RPBE at r2SCAN's lattice run on zincblende SiGe in F-43m, defect pair of substitutional P on the Ge site and interstitial F, an ordered alloy, charge 0, C3v symmetry, local vibrational mode: the 2nd highest of 5, 2-fold degenerate finished: harmonic mode frequency ω (64-site supercell, Brillouin zone sampled at one point) = 434 cm⁻¹
DFT (PBEsol) run on (101)-oriented alpha-cristobalite SiO₂ with 4.9 Q3 Si-OH surface sites per nm², band of the O-H stretch of hydrogen-bonded OH bonded to Si (one mode per cell) at the reacting site before the step O-HfCl(OH)2* + H2O → O-Hf(OH)3* + HCl (earlier: HfCl4 binds at O-H and loses Cl as HCl, then H2O replaces the grafted group's Cl with OH, releasing HCl (twice)), slab model with a cell area of 1.6 nm² (remark: such values missed their lab check in r2SCAN+rVV10) finished: harmonic vibrational frequency = 3141 cm⁻¹
r2SCAN+rVV10 run on a-InGaZnO₄ terminated by OH at an areal density of 6.9 nm⁻², band of the bend of OH bonded to Ga (mixed with the bend of OH bonded to two Zn; the higher in wavenumber of 2 such; one mode per cell) at the reacting site after the step O-HfCl3* + H2O → O-HfCl2(OH)* + HCl (earlier: HfCl4 binds at O-H and loses Cl as HCl), slab model with a cell area of 1.2 nm² (remark: such values missed their lab check in r2SCAN+rVV10; one small patch, and a learned potential made the glass; other bonds also changed, which the equation doesn't show; the product may have lower forms) finished: harmonic vibrational frequency = 979 cm⁻¹, ω_harm (D in place of H) = 730 cm⁻¹
rev-vdW-DF2 run on bare Ir(111) surface, band of the antisymmetric Mo-Cl stretch of Cl bonded to Ir and Mo (one mode per cell) at the reacting site after the step MoOCl4 → MoOCl3* + Cl*, slab model with a cell area of 1.0 nm² (remark: such values missed their lab check in r2SCAN+rVV10; the product may have lower forms) finished: harmonic vibrational frequency = 304 cm⁻¹
r2SCAN+rVV10 run on clean (100) face of germanium with p(2×2)-ordered buckled dimers, band of the skeletal bend at N bonded to two C, Ge and Hf (mixed with the skeletal bend at Ge bonded to three Ge and N; rock of CH3 bonded to C; the highest in wavenumber of 3 such; one mode per cell) at the reacting site after the step Hf(NEtMe)4 → Hf(NEtMe)3* + NEtMe*, slab model with a cell area of 1.3 nm² (remark: the product may have lower forms) finished: harmonic vibrational frequency = 562 cm⁻¹, ω_harm (D in place of H) = 493 cm⁻¹
rev-vdW-DF2 run on 2×1-reconstructed (100) face of silicon with one hydrogen atom chemisorbed on every dimer atom, band of the C-H stretch of CH2 bonded to C and N (the highest in wavenumber of 4 such; one mode per cell) at the reacting site after the step Si-H* + Hf(NEt2)4 → Si-Hf(NEt2)3* + HNEt2, slab model with a cell area of 1.2 nm² (remark: the product may have lower forms) finished: harmonic vibrational frequency = 2969 cm⁻¹
r2SCAN meta-GGA run on β-carborundum, defect pair of substitutional B on the Si site and substitutional B on the Si site, 3C polytype, charge 0, Cs symmetry, local vibrational mode: the 4th highest of 4, mostly of atoms other than the defect's B and B, in a phonon gap (remark: its lab check passed, but had no case like this) finished: harmonic frequency = 685 cm⁻¹, harmonic frequency with both ¹¹B atoms of the defect replaced by ¹⁰B = 688 cm⁻¹
DFT (PBEsol) run on bare Al(111) surface, band of the rock of CH3 bonded to Si (the higher in wavenumber of 2 such; one mode per cell) at the reacting site after the step SiMe3* → SiMe2* + Me* (earlier: SiMe3(NMe2) dissociates at its bond to NMe2), slab model with a cell area of 1.1 nm² (remark: such values missed their lab check in r2SCAN+rVV10; the product may have lower forms) finished: harmonic vibrational frequency = 812 cm⁻¹
r2SCAN meta-GGA run on rocksalt magnesium monoxide, defect pair of substitutional N on the O site and interstitial H, charge +1, Cs but nearly C3v symmetry, local vibrational mode: the 3rd highest of 3, a bend or wag of H across its bond to N finished: harmonic frequency = 977 cm⁻¹, harmonic wavenumber with deuterium substituted for the hydrogen atom of the defect = 724 cm⁻¹
RPBE at r2SCAN's lattice run on zincblende indium monophosphide in F-43m, defect pair of substitutional Be on the In site and substitutional Si on the In site, charge 0, Cs symmetry, local vibrational mode: the 2nd highest of 12 found about its light atoms (remark: further local modes may be missing; the cell may be too small) finished: harmonic mode frequency ω (64-site supercell, Brillouin zone sampled at one point) = 461 cm⁻¹
rev-vdW-DF2 run on β-Si3N4(0001) with 6.0 NH2 and 6.0 NH per nm², band of the antisymmetric N-H stretch of weakly hydrogen-bonded NH2 bonded to Si (6 modes per cell) at the reacting site before the step N-H* + HfBr4 → N-HfBr3* + HBr, 1.5 nm² cell (remark: such values missed their lab check in r2SCAN+rVV10) finished: intensity-weighted mean harmonic frequency = 3491 cm⁻¹
RPBE at r2SCAN's lattice run on zincblende gallium monoarsenide in F-43m, defect pair of substitutional Be on the Ga site and substitutional S on the As site, charge 0, C3v symmetry, local vibrational mode: the 2nd highest of 2 finished: harmonic mode frequency ω (64-site supercell, Brillouin zone sampled at one point) = 417 cm⁻¹
DFT (PBEsol) run on hydroxyl-terminated monoclinic HfO₂(-111) with 2.3 terminal and 2.3 bridged OH per nm², band of the bend of OH bonded to two Hf (the higher in wavenumber of 2 such; 2 modes per cell) at the reacting site before the step O-H* + Si2Cl6 → O-Si(SiCl3)Cl2* + HCl (SiCl3 = trichlorosilyl), slab model with a cell area of 1.3 nm² (remark: such values missed their lab check in r2SCAN+rVV10) finished: intensity-weighted mean harmonic frequency = 1139 cm⁻¹
HSE06 at r2SCAN's lattice run on beta-gallium sesquioxide, defect pair of substitutional Li on the Ga site and substitutional N on the O site, charge +3, at a 4-fold site of Ga and a 3-fold site of O, C1 symmetry, local vibrational mode: the 3rd highest of 3 (remark: its lab check passed, but had no case like this; may lie within the host's longitudinal optical band) finished: harmonic frequency = 839 cm⁻¹
rev-vdW-DF2 run on bare Ru(0001) surface, band of the skeletal bend at N bonded to two C, Ru and Ta (mixed with the Ta-N stretch of N bonded to two C, Ru and Ta; rock of CH3 bonded to N; the higher in wavenumber of 2 such; 2 modes per cell) at the reacting site after the step Ta(NMe2)5 → Ta(NMe2)4* + NMe2*, slab model with a cell area of 1.0 nm² (remark: such values missed their lab check in r2SCAN+rVV10; the product may have lower forms) finished: intensity-weighted mean harmonic frequency = 536 cm⁻¹
RPBE run on 2H-tungsten(IV) sulfide, defect pair of substitutional Nb on the W site and interstitial H, 2H polytype, at the measured lattice, charge 0, C2v symmetry, local vibrational mode: the 3rd highest of 5 finished: harmonic frequency = 676 cm⁻¹
r2SCAN+rVV10 run on hydroxylated α-Al₂O₃(0001) surface with 15.3 bridging OH groups per nm², band of the O-H stretch of hydrogen-bonded OH bonded to two Al (the lower in wavenumber of 2 such; one mode per cell) at the reacting site before the step O-SiMe3* + AlMe3 → O-AlMe2* + SiMe4 (earlier: SiMe3(NMe2) binds at O-H and loses NMe2 as HNMe2), slab model with a cell area of 1.4 nm² (remark: such values missed their lab check in r2SCAN+rVV10) finished: harmonic vibrational frequency = 3595 cm⁻¹, ω_harm (D in place of H) = 2617 cm⁻¹
r2SCAN+rVV10 run on bare W(110) surface, band of the C-O stretch of O bonded to C and two W (the higher in wavenumber of 2 such; one mode per cell) at the reacting site after the step Mo(CO)6 → Mo(CO)5* + CO*, slab model with a cell area of 1.1 nm² (remark: such values missed their lab check in r2SCAN+rVV10; the product may have lower forms) finished: harmonic vibrational frequency = 1389 cm⁻¹
DFT (PBEsol) run on bare Co(0001), band of the symmetric Co-O stretch of O bonded to three Co (one mode per cell) at the reacting site after the step MoO2Cl2 → MoOCl2* + O*, 0.8 nm² cell (remark: such values missed their lab check in r2SCAN+rVV10; the product may have lower forms) finished: harmonic vibrational frequency = 553 cm⁻¹
DFT (PBEsol) run on 2H-tungsten(IV) selenide, defect pair of substitutional P on the Se site and a Se-site vacancy, 2H polytype, at the measured lattice, charge -1, C1 symmetry, local vibrational mode: the 3rd highest of 3 (remark: may lie within the host's longitudinal optical band) finished: harmonic frequency = 310 cm⁻¹
RPBE at r2SCAN's lattice run on hexagonal lanthanum sesquioxide in P-3m1, defect pair of substitutional Hf on the La site and interstitial H, charge +2, C1 symmetry, local vibrational mode: the highest of 3 found about its light atoms, mainly a stretch of O-H (remark: rough, as the stretch pulls hard on its neighbours) finished: harmonic frequency = 3097 cm⁻¹
r2SCAN+rVV10 run on bare Mo(110) surface, band of the umbrella of CH3 bonded to Al and Mo (one mode per cell) at the reacting site after the step AlHMe2 → AlMe2* + H*, slab model with a cell area of 1.1 nm² (remark: such values missed their lab check in r2SCAN+rVV10; the product may have lower forms) finished: harmonic vibrational frequency = 1215 cm⁻¹, ω_harm (D in place of H) = 918 cm⁻¹
r2SCAN meta-GGA run on wurtzite gallium mononitride, defect pair of substitutional P on the N site and a N-site vacancy, charge -1, Cs symmetry, local vibrational mode: the highest of 3, mainly a stretch of Ga-P, in a phonon gap (remark: its lab check passed, but had no case like this) finished: harmonic frequency = 454 cm⁻¹
rev-vdW-DF2 run on bare Cu(100) surface, band of the rock of CH3 bonded to Si (the lower in wavenumber of 2 such; 3 modes per cell) at the reacting site after the step SiMe3(NMe2) → SiMe3* + NMe2*, slab model with a cell area of 1.0 nm² (remark: such values missed their lab check in r2SCAN+rVV10; the product may have lower forms) finished: intensity-weighted mean harmonic frequency = 695 cm⁻¹
r2SCAN meta-GGA run on HfZrO4 in Pc, C on O's site next to C on O's site, polar orthorhombic phase, Hf and Zr in alternate (001) planes, charge +4, at a 4-fold site of O, C1 symmetry, local vibrational mode: the 2nd highest of 4 (remark: its lab check passed, but had no case like this; the structure may be metastable in r2SCAN) finished: harmonic frequency = 1092 cm⁻¹, harmonic frequency with both ¹²C atoms of the defect replaced by ¹³C = 1060 cm⁻¹
HSE06 at r2SCAN's lattice run on cuprite red copper oxide, defect pair of substitutional Zn on the Cu site and interstitial H, charge 0, C1 but nearly Cs symmetry, local vibrational mode: the 2nd highest of 3 (remark: the structure may be metastable in r2SCAN) finished: harmonic frequency = 853 cm⁻¹
r2SCAN meta-GGA run on zincblende gallium monophosphide, P-on-Ga antisite defect, charge +1, Td symmetry, local vibrational mode: the highest of 2, mostly of atoms other than the defect's P, in a phonon gap (remark: its lab check passed, but had no case like this; the cell may be too small) finished: harmonic frequency = 291 cm⁻¹, harmonic mode frequency ω (64-site supercell, Brillouin zone sampled at one point) = 278 cm⁻¹
DFT (PBEsol) run on hydroxylated w-ZnO(0001) with a bridging OH density of 5.6 nm⁻², band of the antisymmetric Si-C stretch of CH3 bonded to Si (mixed with the rock of CH3 bonded to Si; 2 modes per cell) at the reacting site after the step O-H* + SiMe3(NMe2) → O-SiMe3* + HNMe2, slab model with a cell area of 1.1 nm² (remark: such values missed their lab check in r2SCAN+rVV10; the slab has an unscreened polarization field; the product may have lower forms) finished: intensity-weighted mean harmonic frequency = 644 cm⁻¹
PBEsol at r2SCAN's lattice run on ZnTe in F-43m, interstitial H next to interstitial H, charge 0, nearly D2d symmetry, local vibrational mode: the 2nd highest of 4, mainly a rattling of the whole H2 molecule, 2-fold degenerate finished: harmonic mode frequency ω (64-site supercell, Brillouin zone sampled at one point) = 546 cm⁻¹
HSE06 hybrid DFT run on 2H-moly disulfide, defect pair of substitutional C on the S site and substitutional F on the S site, 2H polytype, at the measured lattice, charge 0, C3v symmetry, local vibrational mode: the 2nd highest of 2, 2-fold degenerate finished: harmonic frequency = 627 cm⁻¹
r2SCAN meta-GGA run on zincblende gallium(III) antimonide in F-43m, defect pair of a Sb-site vacancy and interstitial H, charge +2, C3v symmetry, local vibrational mode: the 2nd highest of 2, a bend or wag of H across its bond to Ga, 2-fold degenerate finished: harmonic frequency = 492 cm⁻¹, harmonic mode frequency ω (64-site supercell, Brillouin zone sampled at one point) = 485 cm⁻¹, harmonic wavenumber with deuterium substituted for the hydrogen atom of the defect = 352 cm⁻¹